According to r2SCAN+rVV10 with HSE06 band edges, I-42m Zr3GeO8(101) on P63mc GaN(11-20), fit 2 has a VBM of Zr₃GeO₈ relative to GaN of -1.90 eV and a CBM of Zr₃GeO₈ relative to GaN of 0.620 eV.
At the r2SCAN+rVV10 level, trigonal PtSe₂ (0001)/cubic Cu (111) shows a separation work of 1.34 J/m^2, a shortest distance across the interface of 2.34 Å and a work function of PtSe₂ minus that of Cu of 0.0526 eV.
At the r2SCAN+rVV10 level, hexagonal BN (0001)/trigonal MgI₂ (0001) shows a separation work of 0.263 J/m^2, a shortest distance across the interface of 3.67 Å and an interfacial dipole energy of -0.102 eV.
According to DFT-r2SCAN, Te₂O₅ in P2₁ has a magnetic moment per atom of 0.00 Bohr magnetons per atom.
According to DFT-r2SCAN, MoSi2-type TaNi₂ has a density of 12.80 g/cm3, an E_hull (compound itself excluded from the hull) of 4 meV atom⁻¹, a cohesive energy E_c of 6.07 eV/atom and an electronic DOS g(E_F) of 0.39 per eV per atom.
According to r2SCAN+rVV10, cubic CsF (100)/tetragonal Ba₂SnO₄ (001) has a separation work of 0.791 J/m^2, a shortest distance across the interface of 2.72 Å and an interfacial dipole energy of -0.838 eV.
According to r2SCAN+rVV10 with HSE06 band edges, tetragonal Ir₃Si (101) deposited on orthorhombic YScO₃ (110) (remark: this method failed a lab check: a barrier's change between two metals on one substrate) has an E_c − E_F at the interface of 3.21 eV and an E_F − E_v at the interface of 3.09 eV.
At the HSE06 + spin-orbit coupling level, AlSb/InAs0.8125Sb0.1875 on InAs(110) shows a CBM of InAs₀.₈₁₂₅Sb₀.₁₈₇₅ relative to AlSb of -1.24 eV, a VBM of AlSb relative to InAs₀.₈₁₂₅Sb₀.₁₈₇₅ of 0.0125 eV, a calculated band gap E_g of AlSb of 1.36 eV and a calculated band gap E_g of InAs₀.₈₁₂₅Sb₀.₁₈₇₅ of 0.136 eV.
According to r2SCAN+rVV10, W (110) [Im3̄m]/cubic AlSb (110) has a shortest distance across the interface of 2.57 Å and an interfacial dipole energy of 0.979 eV.
According to r2SCAN+rVV10 with HSE06 band edges, Nb(110) on BeO(10−10) (wurtzite structure) has an E_c − E_F at the interface of 4.75 eV.
According to r2SCAN+rVV10, orthorhombic RuB₂ (100)/trigonal Ta₂N (0001), fit 2 has a separation work of 5.47 J/m^2, a shortest distance across the interface of 2.25 Å and a work function of RuB₂ minus that of Ta₂N of 0.247 eV.
According to r2SCAN+rVV10 with HSE06 band edges, rhombohedral TlBiTe₂ (0001) on monoclinic NdNbO₄ (221̄) (remark: 4f levels left out) has a VBM of TlBiTe₂ relative to NdNbO₄ of 3.23 eV and a CBM of TlBiTe₂ relative to NdNbO₄ of -1.76 eV.
According to r2SCAN+rVV10 with HSE06 band edges, trigonal Ta₂N (0001) deposited on cubic AlSb (111)B (remark: this method failed a lab check: a barrier's change between two metals on one substrate) has an E_c − E_F at the interface of 1.24 eV and an E_F − E_v at the interface of 0.313 eV.
At the r2SCAN+rVV10 level, cubic NbO (100)/TaN (112̄0) [P6̄2m] shows a shortest distance across the interface of 2.17 Å.
At the r2SCAN+rVV10 with HSE06 band edges level, Cmcm FeAl6(001) on C2221 Y3TaO7(110) (remark: this method failed a lab check: a barrier's change between two metals on one substrate) shows an E_c − E_F at the interface of 0.554 eV and an E_F − E_v at the interface of 4.51 eV.
According to HSE06 + spin-orbit coupling, the AlAs/In₀.₇₅Ga₀.₂₅As₀.₄₃₇₅P₀.₅₆₂₅ interface (substrate: In₀.₄₃₇₅Ga₀.₅₆₂₅As(001)) has a CBM of In₀.₇₅Ga₀.₂₅As₀.₄₃₇₅P₀.₅₆₂₅ relative to AlAs of -0.454 eV, a VBM of AlAs relative to In₀.₇₅Ga₀.₂₅As₀.₄₃₇₅P₀.₅₆₂₅ of -0.212 eV, a calculated band gap E_g of AlAs of 1.71 eV and a calculated band gap E_g of In₀.₇₅Ga₀.₂₅As₀.₄₃₇₅P₀.₅₆₂₅ of 1.04 eV.
At the r2SCAN+rVV10 with HSE06 band edges level, a MoₓW₁₋ₓS₂ (x = 0.75)/MoTe₂ heterobilayer shows a CBM of Mo₀.₇₅W₀.₂₅S₂ relative to MoTe₂ of -0.311 eV.
At the DFT-HSE06 level, Ca₄N₂S in Pnma shows a calculated band gap of 3.01 eV.
At the r2SCAN+rVV10 level, rhombohedral NaTmS₂ (0001)/hexagonal YCuO₂ (101̄0) shows a separation work of 0.376 J/m^2, a shortest distance across the interface of 2.24 Å and an interfacial dipole energy of -0.528 eV.
According to r2SCAN+rVV10, Cu(111) on Bi2O3(−101) (bismite structure) (remark: this method failed a lab check: a work of adhesion's change between two substrates) has an ideal work of separation (W_sep) of 0.760 J/m^2, a metal–substrate work of adhesion W_a (not exceeding 2σ_metal) of 0.764 J/m^2 and a contact angle of 126 degrees.
At the DFT-r2SCAN level, a Ni₃Ta gate on HfO₂ (remark: a learned potential made the glass; this method failed a lab check: effective work function on HfO₂) shows a WF_eff of 4.08 eV.
According to r2SCAN+rVV10, HfTaN₃ in Pnma has a r2SCAN+rVV10 work of adhesion W_ad with Cu(001) of 1.96 J/m^2, a γ_int with Cu(001) (r²SCAN+rVV10) of 1.68 J/m^2 and a wetting ratio with the copper (001) surface calculated using r2SCAN with the rVV10 van der Waals correction of 0.48.
At the HSE06 + spin-orbit coupling level, the GaP₁₋ₓSbₓ (x = 0.875)/GaP₁₋ₓSbₓ (x = 0.6875) interface (substrate: InP(001)) shows a VBM of GaP₀.₁₂₅Sb₀.₈₇₅ relative to GaP₀.₃₁₂₅Sb₀.₆₈₇₅ of 0.211 eV and a calculated band gap E_g of GaP₀.₁₂₅Sb₀.₈₇₅ of 0.773 eV.
According to r2SCAN+rVV10 with HSE06 band edges, cubic Au (100) deposited on orthorhombic BaPbO₃ (121) (remark: this method failed a lab check: a barrier's change between two metals on one substrate) has an E_c − E_F at the interface of -0.912 eV and an E_F − E_v at the interface of 1.43 eV.
At the r2SCAN+rVV10 with HSE06 band edges level, rhombohedral Tl₂O (0001) on cubic Si (111) shows a VBM of Tl₂O relative to Si of -0.257 eV and a CBM of Tl₂O relative to Si of -0.410 eV.
At the r2SCAN+rVV10 level, tetragonal In (101)/hexagonal YB₂ (101̄0), fit 3 shows a separation work of 2.28 J/m^2, a shortest distance across the interface of 2.34 Å and a work function of In minus that of YB₂ of -0.972 eV.
According to r2SCAN+rVV10, monoclinic PrNbO₄ (010)/hexagonal ZnO (112̄0) has a separation work of 1.80 J/m^2, a shortest distance across the interface of 1.95 Å and an interfacial dipole energy of -0.0306 eV.
According to r2SCAN+rVV10, hexagonal NbSe₂ (0001)/cubic Cu (111) has a separation work of 1.51 J/m^2, a shortest distance across the interface of 2.36 Å and a work function of NbSe₂ minus that of Cu of 0.831 eV.
At the r2SCAN+rVV10 level, hexagonal BaTiSi₃O₉ (0001)/cubic GaAs (111)A, fit 2 shows a separation work of 1.28 J/m^2, a shortest distance across the interface of 1.81 Å and an interfacial dipole energy of 0.299 eV.
At the r2SCAN+rVV10 level, P63/mmc InGaO3(0001) on Pn-3m Cu2O(111) shows a separation work of 1.25 J/m^2, a shortest distance across the interface of 1.84 Å and an interfacial dipole energy of -0.400 eV.
At the r2SCAN+rVV10 with HSE06 band edges level, I4/mmm MoSi2(110) on I4/mmm Bi2O2Te(101), fit 2 (remark: this method failed a lab check: a barrier's change between two metals on one substrate) shows an E_F − E_v at the interface of 0.725 eV.
According to r2SCAN+rVV10, hexagonal Nb₃Se₄ (101̄0)/hexagonal Pd₂Si (101̄0) has a shortest distance across the interface of 2.56 Å and a work function of Nb₃Se₄ minus that of Pd₂Si of -1.06 eV.